First-principles data

crystal & functional & remark & reaction energy E$_{rxn}$, non-interacting separate adsorbates [eV] \\
\hline
Mo((CH$_{3}$)$_{3}$CN)* → Mo* + (CH$_{3}$)$_{3}$CN* on Mo(110) & rev-vdW-DF2 & this method puts whole depositions too far uphill; a bond is so stretched that an adsorbate may be little more than its pieces; a ligand is bound by another atom than usual & -0.11 \\
SiBr_ads → Br_ads + Si_ads step on the Si-terminated Mo$_{3}$Si(110) surface & optB88-vdW//rev-vdW-DF2 & not checked against measurements & -0.20 \\